First-principles data

crystal & space group & method & result \\
\hline
monoclinic Co$_2$Ti$_3$Zr$_2$ & C2/m, no. 12 & r2SCAN & ΔH$_f$ -0.13 eV/atom \\
monoclinic BeBr$_4$Tl$_2$ & P2$_1$/m, no. 11 & r2SCAN+rVV10 & 6s orbital population per Tl atom (occupied states) 1.9; centroid of the occupied Tl 6s PDOS (E$_{VBM}$ = 0) -3.40 eV; 6p orbital population per Tl atom (occupied states) 0.7; 4p orbital population per Br atom (occupied states) 5.3; centroid of the occupied Br 4p PDOS (E$_{VBM}$ = 0) -1.76 eV \\